{"compound": "Cs2Cu2Sb2Se5", "space_group": "#2", "method": "r²SCAN+rVV10", "K0 [GPa]": 23}
{"compound": "Ba-Sn-Bi compound Ba4Sn2Bi5", "space_group": "#10", "method": "r2SCAN", "density ρ [g/cm^3]": 7.21, "E_hull (compound itself excluded from the hull) [meV atom⁻¹]": 39, "cohesive energy Ec [eV atom⁻¹]": 3.17, "Fermi-level density of states [per eV per atom]": 0.45}
{"compound": "BiInO2", "space_group": "P21/m", "method": "r²SCAN+rVV10", "density ρ [g/cm^3]": 8.86, "E_hull (compound itself excluded from the hull) [meV atom⁻¹]": 144, "cohesive energy Ec [eV atom⁻¹]": 4.05, "Fermi-level density of states [per eV per atom]": 0.08}
{"compound": "YSc3O6", "space_group": "Ia-3", "method": "HSE06", "theoretical min. direct gap [eV]": 5.47, "theoretical fundamental gap including spin–orbit effects [eV]": 5.41}
{"compound": "HgBeSe2", "space_group": "I-42d", "method": "r2SCAN", "shear modulus G [GPa]": 29, "modulus of elasticity in tension [GPa]": 76}
{"compound": "Mg2ZnS3 (magnesium zinc sulfide)", "space_group": "#9", "method": "HSE06", "average volume per atom [Å3/atom]": 21.8}
{"compound": "Ac2S3 (actinium sulfide)", "space_group": "#167", "method": "r2SCAN", "a-axis lattice thermal conductivity at 300 K (r2SCAN, phonon BTE) [W m⁻¹ K⁻¹]": 3.56, "phonon thermal conductivity along b at 300 K from r²SCAN Boltzmann transport calculations [W m⁻¹ K⁻¹]": 3.56, "c-axis κ_lat at 300 K from first-principles Boltzmann transport (r²SCAN) [W m⁻¹ K⁻¹]": 3.12, "mean free path above which phonons carry half of the heat at 300 K (Boltzmann transport, r²SCAN) [nm]": 83.7, "directionally averaged lattice thermal conductivity κl at 300 K for a monoisotopic composition (Peierls–Boltzmann equation, r2SCAN) [W m⁻¹ K⁻¹]": 3.42, "four-phonon scattering fraction for heat-carrying modes at 300 K from the Boltzmann transport equation with r2SCAN [%]": 6.3}
{"compound": "V5GaC2 (vanadium gallium carbide)", "space_group": "#194", "system": "(10-11) facet", "method": "r²SCAN+rVV10", "surface energy per unit area [J/m2]": 2.75}